DFT results

Compound, Symmetry, System, Functional, Remark, Result
monoclinic HfO2, P21/c, "Mg on Hf's site next to Nb on Hf's site, charge -1", r2SCAN meta-GGA, -, "Bader atomic charge at a single O site (distance to defect centre: 1.2 Å) -1.25 e; Bader atomic charge at a single O site (distance to defect centre: 1.3 Å) -1.20 e; Bader atomic charge at a single O site (distance to defect centre: 2.4 Å) -1.23 e; Bader atomic charge at a single O site (distance to defect centre: 2.5 Å) -1.32 e; O Bader charge (mean of 2 atoms, 2.7 Å from defect centre) -1.35 e; O Bader charge (mean of 2 atoms, 3.1 Å from defect centre) -1.35 e"
α-cristobalite SiO2(101) bearing 4.9 Si-H bonds per nm², -, "O atom (in HO2; bonded to H and O; donating an H bond to O) of reacted O3 (split into OH (with H from the slab, on Si) and HO2 (with H from the slab, on Si)), adsorbate coverage of 0.61 per nm²", r2SCAN on r2SCAN+rVV10 geometries, "other products may be lower; less sure, as electrons probably drifted into a level that the hole pulls down", "Bader charge on O in the core-hole state, including the charge of the hole -0.47 e; change in adsorbate Bader electron population from the ground state to the core-hole state (overestimates electron transfer) 0.21"
hafnium zirconate (HfZrO4), Pc, "defect pair of an yttrium-for-hafnium substitution and a tungsten-for-hafnium substitution (Y_{Hf}–W_{Hf}), polar o-phase, (001) planes stacked Hf/Zr/Hf/Zr, q = +1", r2SCAN meta-GGA, -, "Bader atomic charge at a single O site (distance to defect centre: 3.1 Å) -1.34 e; Bader atomic charge at a single Zr site (distance to defect centre: 3.1 Å) 2.68 e; Bader atomic charge at a single O site (distance to defect centre: 3.2 Å) -1.25 e; Bader atomic charge at a single O site (distance to defect centre: 3.7 Å) -1.23 e; Bader atomic charge at a single O site (distance to defect centre: 3.8 Å) -1.33 e; O Bader charge (mean of 2 atoms, 3.9 Å from defect centre) -1.33 e"
hydroxyl-terminated wurtzite ZnO(0001) with bridging OH at a surface density of 5.6 nm⁻², -, "surface O atom (bonded to Zn, and to In of the adsorbate; accepting an H bond from O; 0.6 Å above the adsorbate-free surface's top heavy atom) beside the adsorbed product of the step O-In(NMe2)2* + H2O → O-In(NMe2)(OH)* + HNMe2 (earlier: In(NMe2)3 monomer binds at O-H and loses NMe2 as HNMe2), adsorbate coverage of 0.92 per nm²", r2SCAN on r2SCAN+rVV10 geometries, the slab has an unscreened polarization field; the product may have lower forms, "ground-state QTAIM charge of O -1.23 e; Bader charge on O in the core-hole state, including the charge of the hole -0.77 e"
clean Cu(111) surface, -, "O atom (bonded to C and Sn) of intact adsorbed Sn(OMe)4, adsorbate coverage of 1.14 per nm²", r2SCAN on r2SCAN+rVV10 geometries, "partly dissociated, with a bond stretched by over 18%; a charge-transfer final state, so the main line may lie higher", "Bader charge on O in the core-hole state, including the charge of the hole -0.71 e; change in adsorbate Bader electron population from the ground state to the core-hole state (overestimates electron transfer) 0.68"
monoclinic zirconium(IV) oxide, P2_1/c, "defect pair of an oxygen vacancy and a niobium-for-zirconium substitution (V_{O}–Nb_{Zr}), net charge +1, at the O lattice position having 3 Zr atoms 2.05 to 2.16 Å away", r2SCAN meta-GGA, the vacancy's electrons may be shared out unevenly, "O Bader charge (mean of 3 atoms, 3.1 Å from defect centre) -1.32 e; Bader atomic charge at a single O site (distance to defect centre: 3.3 Å) -1.36 e; O Bader charge (mean of 3 atoms, 3.6 Å from defect centre) -1.33 e; Bader atomic charge at a single O site (distance to defect centre: 3.9 Å) -1.36 e; Bader atomic charge at a single Zr site (distance to defect centre: 4.0 Å) 2.66 e; Bader atomic charge at a single O site (distance to defect centre: 4.1 Å) -1.35 e"
rutile germanium(IV) oxide, P4_2/mnm, "defect pair of an oxygen vacancy and an arsenic-for-germanium substitution (V_{O}–As_{Ge}), defect charge of -1", r2SCAN meta-GGA, the vacancy's electrons may be shared out unevenly, "O Bader charge (mean of 4 atoms, 2.3 Å from defect centre) -1.27 e; Ge Bader charge (mean of 2 atoms, 2.5 Å from defect centre) 1.98 e; Bader atomic charge at a single O site (distance to defect centre: 2.9 Å) -1.24 e; O Bader charge (mean of 2 atoms, 3.0 Å from defect centre) -1.28 e; Ge Bader charge (mean of 2 atoms, 3.1 Å from defect centre) 2.59 e; O Bader charge (mean of 4 atoms, 3.2 Å from defect centre) -1.29 e"
c-diindium trioxide, -, "defect pair of a hafnium-for-indium substitution and a gallium-for-indium substitution (Hf_{In}–Ga_{In}), +1 charge state, at the In site coordinated by 6 O (2.18 Å) and the one coordinated by 6 O (2.13–2.23 Å)", r2SCAN meta-GGA, -, "Bader atomic charge at a single O site (distance to defect centre: 0.8 Å) -1.32 e; O Bader charge (mean of 3 atoms, 2.5 Å from defect centre) -1.31 e; Bader atomic charge at a single O site (distance to defect centre: 2.6 Å) -1.29 e; Bader atomic charge at a single In site (distance to defect centre: 2.7 Å) 1.94 e; Bader atomic charge at a single O site (distance to defect centre: 2.9 Å) -1.29 e; Bader atomic charge at a single O site (distance to defect centre: 3.0 Å) -1.33 e"
"hydroxylated bixbyite Y2O3(111), with 3.1 bridging OH per nm²", -, "surface O atom (bonded to 3 Y, and to Ti of the adsorbate; 1.0 Å below the adsorbate-free surface's top heavy atom) beside the adsorbed product of the step O-H* + TiCl4 → O-TiCl3* + HCl, coverage 0.52 per nm²", r2SCAN on r2SCAN+rVV10 geometries, the product may have lower forms, "ground-state QTAIM charge of O -1.34 e; Bader charge on O in the core-hole state, including the charge of the hole -0.83 e"
hydroxylated β-Ga2O3(010) at a terminal OH coverage of 5.8 nm⁻² and a bridging OH coverage of 5.8 nm⁻², -, "surface O atom (bonded to 2 Ga, and to Ga of the adsorbate; 1.7 Å below the adsorbate-free surface's top heavy atom; one of 2 alike) beside the adsorbed product of the step O-H* + O-GaMe2* → (O)2GaMe* + CH4 (earlier: GaMe3 binds at O-H and loses Me as CH4), adsorbate coverage of 0.73 per nm²", r2SCAN on r2SCAN+rVV10 geometries, the product may have lower forms, "ground-state QTAIM charge of O -1.28 e; Bader charge on O in the core-hole state, including the charge of the hole -0.78 e"
hexagonal La2O3, P-3m1, "Sr on La's site next to a vacancy of O, charge -1, on the O site with 6 La at 2.73 Å, atom: O with 3 La at 2.33 to 2.40 Å and 1 Sr at 2.45 Å, 2.4 Å from the defect", r2SCAN meta-GGA, leaves out electrons in basins with no nucleus, O Bader charge q (ground state) -1.39 e; change in O Bader charge relative to the perfect crystal -0.03 e